{"compound": "elementary step SiClOH* + * → OH* + SiCl* on Si-terminated Mo5Si3(110)", "method": "rev-vdW-DF2", "stretched O-Si bond length in the TS geometry (bond breaking) [Å]": 3.18, "ν‡ (magnitude of the imaginary frequency, fixed slab) [cm⁻¹]": 73, "net Bader charge of the adsorbate at the transition state [e]": -0.87, "zero-point energy correction to the forward activation energy [eV]": -0.03}
{"compound": "SiCl2OC(CH3)(CHC(CH3)(O))_ads → acac_ads + SiCl2_ads on IrSi(011) (Si termination, b < a < c)", "system": "acac: acetylacetonate", "method": "rev-vdW-DF2", "stretched O-Si bond length in the TS geometry (bond breaking) [Å]": 2.47, "ν‡ (magnitude of the imaginary frequency, fixed slab) [cm⁻¹]": 119, "net Bader charge of the adsorbate at the transition state [e]": -0.92, "zero-point energy correction to the forward activation energy [eV]": -0.04}
{"compound": "SiH3OH* → SiH3* + OH* on Si-terminated tetragonal WSi2(112)", "method": "rev-vdW-DF2", "stretched O-Si bond length in the TS geometry (bond breaking) [Å]": 1.89, "ν‡ (magnitude of the imaginary frequency, fixed slab) [cm⁻¹]": 112, "net Bader charge of the adsorbate at the transition state [e]": -0.34, "zero-point energy correction to the forward activation energy [eV]": -0.02}
{"compound": "SiIOC(CH3)(CHC(CH3)(O))_ad → acac_ad + SiI_ad on RuSi(110) (CsCl prototype, Ru/Si termination)", "system": "acac: acetylacetonate", "method": "rev-vdW-DF2", "stretched O-Si bond length in the TS geometry (bond breaking) [Å]": 2.83, "ν‡ (magnitude of the imaginary frequency, fixed slab) [cm⁻¹]": 37, "net Bader charge of the adsorbate at the transition state [e]": -1.05, "zero-point energy correction to the forward activation energy [eV]": -0.02}
{"compound": "the reaction OSiO* → SiO* + O* on Rh(211)", "method": "rev-vdW-DF2", "stretched O-Si bond length in the TS geometry (bond breaking) [Å]": 2.29, "ν‡ (magnitude of the imaginary frequency, fixed slab) [cm⁻¹]": 318, "net Bader charge of the adsorbate at the transition state [e]": -0.31, "zero-point energy correction to the forward activation energy [eV]": -0.05}
{"compound": "reaction SiH2OCH(CH2N(CH3)2)(CH3)* → dmap* + SiH2* on Ni/Si-terminated NiSi(010) (axes b < a < c)", "system": "dmap: 1-dimethylamino-2-propoxide", "method": "rev-vdW-DF2", "stretched O-Si bond length in the TS geometry (bond breaking) [Å]": 2.11, "ν‡ (magnitude of the imaginary frequency, fixed slab) [cm⁻¹]": 121, "net Bader charge of the adsorbate at the transition state [e]": -0.55, "zero-point energy correction to the forward activation energy [eV]": -0.02}
{"compound": "decomposition of surface-bound SiHOC(CH3)(CHC(CH3)(O)) to adsorbed acetylacetonate and adsorbed SiH on copper (111)", "system": "acac: acetylacetonate", "method": "rev-vdW-DF2", "stretched O-Si bond length in the TS geometry (bond breaking) [Å]": 2.72, "ν‡ (magnitude of the imaginary frequency, fixed slab) [cm⁻¹]": 29, "net Bader charge of the adsorbate at the transition state [e]": -0.38, "zero-point energy correction to the forward activation energy [eV]": -0.04}
{"compound": "SiI2OC(CH3)(CHC(CH3)(O))(a) → acac(a) + SiI2(a) on CoSi (100) with Co/Si termination", "system": "acac: acetylacetonate", "method": "rev-vdW-DF2", "remark": "the barrier may be too low, as DFT didn't follow the whole path", "stretched O-Si bond length in the TS geometry (bond breaking) [Å]": 2.68, "ν‡ (magnitude of the imaginary frequency, fixed slab) [cm⁻¹]": 7, "net Bader charge of the adsorbate at the transition state [e]": -1.22, "zero-point energy correction to the forward activation energy [eV]": -0.02}
{"compound": "fragmentation of surface-bound SiH2OCH(CH2N(CH3)2)(CH3) into SiH2 and 1-dimethylamino-2-propanolate (dmap) adsorbates on δ-Ni2Si(100) with nickel termination (lattice constants b < a < c)", "system": "dmap: 1-dimethylamino-2-propoxide", "method": "rev-vdW-DF2", "remark": "a much lower path may exist", "stretched O-Si bond length in the TS geometry (bond breaking) [Å]": 2.24, "ν‡ (magnitude of the imaginary frequency, fixed slab) [cm⁻¹]": 116, "net Bader charge of the adsorbate at the transition state [e]": -0.31, "zero-point energy correction to the forward activation energy [eV]": -0.05}
{"compound": "SiH2OC(CH3)(CHC(CH3)(O))(a) fragmentation to acac(a) + SiH2(a) on (111)-oriented CoSi2 with a terminating layer of Si", "system": "acac: acetylacetonate", "method": "rev-vdW-DF2", "stretched O-Si bond length in the TS geometry (bond breaking) [Å]": 2.40, "ν‡ (magnitude of the imaginary frequency, fixed slab) [cm⁻¹]": 113, "net Bader charge of the adsorbate at the transition state [e]": -1.45, "zero-point energy correction to the forward activation energy [eV]": -0.01}
{"compound": "reaction SiOCH(CH3)2* → CH3CH(CH3)O* + Si* on Si-terminated C54-TiSi2(111)", "method": "rev-vdW-DF2", "stretched O-Si bond length in the TS geometry (bond breaking) [Å]": 1.79, "ν‡ (magnitude of the imaginary frequency, fixed slab) [cm⁻¹]": 55, "net Bader charge of the adsorbate at the transition state [e]": -0.46, "zero-point energy correction to the forward activation energy [eV]": -0.02}
{"compound": "OSiO(ads) → SiO(ads) + O(ads) on Al-terminated Al3Ti(110)", "method": "rev-vdW-DF2", "stretched O-Si bond length in the TS geometry (bond breaking) [Å]": 2.29, "ν‡ (magnitude of the imaginary frequency, fixed slab) [cm⁻¹]": 157, "net Bader charge of the adsorbate at the transition state [e]": -2.95, "zero-point energy correction to the forward activation energy [eV]": -0.05}
{"compound": "splitting of SiHOH* into co-products OH* and SiH* on the (110) face of molybdenum", "method": "rev-vdW-DF2", "stretched O-Si bond length in the TS geometry (bond breaking) [Å]": 2.45, "ν‡ (magnitude of the imaginary frequency, fixed slab) [cm⁻¹]": 145, "net Bader charge of the adsorbate at the transition state [e]": -0.68, "zero-point energy correction to the forward activation energy [eV]": -0.02}
{"compound": "dissociation of adsorbed SiO into adsorbed O and Si on Ir(111)", "method": "rev-vdW-DF2", "stretched O-Si bond length in the TS geometry (bond breaking) [Å]": 2.17, "ν‡ (magnitude of the imaginary frequency, fixed slab) [cm⁻¹]": 270, "net Bader charge of the adsorbate at the transition state [e]": 0.13, "zero-point energy correction to the forward activation energy [eV]": -0.04}
{"compound": "SiO(a) → O(a) + Si(a) on the NbSi2(10-12) surface terminated by Si", "method": "rev-vdW-DF2", "remark": "the surface itself rearranges", "stretched O-Si bond length in the TS geometry (bond breaking) [Å]": 2.17, "ν‡ (magnitude of the imaginary frequency, fixed slab) [cm⁻¹]": 116, "net Bader charge of the adsorbate at the transition state [e]": -1.08, "zero-point energy correction to the forward activation energy [eV]": -0.02}
{"compound": "dissociation of adsorbed SiO into adsorbed O and Si on W(110)", "method": "rev-vdW-DF2", "stretched O-Si bond length in the TS geometry (bond breaking) [Å]": 1.97, "ν‡ (magnitude of the imaginary frequency, fixed slab) [cm⁻¹]": 91, "net Bader charge of the adsorbate at the transition state [e]": -0.97, "zero-point energy correction to the forward activation energy [eV]": -0.03}